Crystal & Case & Theory & Remark & C 1s BE (vs. E_vac of the adsorbate-free surface, one-point calibration to experiment) [eV] \\
\hline
α-cristobalite SiO2(101) with 4.9 Q³ silanols/nm² & C atom (in a molecule with no bond to the surface; bonded to 2 H, N and C; one of 2 alike) of intact adsorbed SiH3(NEt2), adsorption density 0.61 nm⁻² & r2SCAN ΔSCF on r2SCAN+rVV10 geometries & its lab check passed, but had no case like this & 291.15 \\